r2SCAN run on hexagonal Ni₄NdB [P6/mmm] (remark: 4f moments left out) finished: magnetic moment = 0.00 Bohr magnetons per atom [experiment: Ni4NdB (phase not stated): saturation moment per atom 0.283 μB]
HSE06 run on Pb2SnF6 [Cmcm] finished: computed bandgap = 4.61 eV
r²SCAN+rVV10 run on cubic PbCs₂GeBr₆ [Fm3̄m] finished: mass per unit volume = 4.64 g cm⁻³, energy above the lowest-energy combination of other phases = 22 meV/atom, atomization energy per atom = 3.10 eV/atom
r²SCAN, for one domain at 0 K run on orthorhombic ordered Na₀.₅Li₀.₅Br [Pmn2₁] finished: abs(d33) = 40.1 pC/N
r²SCAN+rVV10 run on orthorhombic TlCs₃Br₄ [Pmmm] finished: heat of formation = -1.77 eV/atom
r2SCAN run on triclinic ordered Ba₀.₅Sr₀.₅TeO₃ [P1], nonmagnetic calculation finished: mean atomic volume = 18.9 A^3/atom
r2SCAN run on tetragonal InRhRuTi [P4₂/mmc] finished: heat of formation = -0.66 eV/atom
r²SCAN+rVV10 run on monoclinic Lu₂CaTe₂Br₄ [C2/m] finished: conduction-band density of states effective mass = 1.59 m_e, smallest principal value of the conduction-band effective mass tensor = 0.55 m_e, heaviest principal electron mass = 1.31 m_e, energy separation to the next conduction band at the CBM = 0.60 eV, hole DOS mass = 1.79 m_e, effective hole mass mh* along the direction of smallest mass = 0.24 m_e
r²SCAN+rVV10, averaged at 300 K run on monoclinic CuTe₂Br [P2₁/c] finished: ⟨mh*⟩ = 1.51 m_e
r2SCAN run on monoclinic FeGe finished: mass per unit volume = 7.52 g cm⁻³, energy above the lowest-energy combination of other phases = 79 meV/atom, atomization energy per atom = 4.24 eV/atom, DOS at the Fermi level = 0.45 per eV per atom
r²SCAN, for one domain at 0 K run on orthorhombic NbRbB₂O₆ [Pmn2₁] finished: abs(d33) = 2.0 pC/N
r2SCAN run on HfNI [Pmmn] finished: separation ΔE between the top valence band and the next lower band at the hole band edge = 0.25 eV, closest approach in energy of the next band to the lowest conduction band in the vicinity of the CBM = 1.53 eV, minimum splitting between the top two valence bands near the VBM = 0.20 eV, average in-plane electron effective mass (r2SCAN) = 0.31 m_e